## Pd8Cu3(001) surface (C2/m, No. 12), 9.4 Å film
MEAM (force field) results
specific surface energy: 1.76 J/m^2

## NbCo2Ni (R-3m), (0001) surface, 12.3 Å film
r²SCAN results
specific surface energy: 2.80 J/m^2

## Ti2CrAg (P4/mmm), (110) surface, 6.4 Å film
GGA-PBEsol results
specific surface energy: 2.11 J/m^2

## IrGe4(001) surface (Ccce, No. 68), 8.5 Å film
GGA-PBEsol results
specific surface energy: 1.30 J/m^2